Simulation summary

crystal & space group & case & functional & remark & principal ¹⁷⁷Hf hyperfine value (smallest in size) [MHz] & principal ¹⁷⁷Hf hyperfine value (middle in size) [MHz] & principal ¹⁷⁷Hf hyperfine value (largest in size) [MHz] \\
\hline
monoclinic HfO2 & P21/c & interstitial Co, charge +1, spin 1, about Ci symmetry, nucleus: Hf with 7 O at 2.04 to 2.24 Å, 3.79 Å from the atom with the most spin, mean of 2 alike & HSE06 & hardly checked against measurements for such a metal; the isotropic part lacks core polarization & 0.27 & 0.39 & 0.77 \\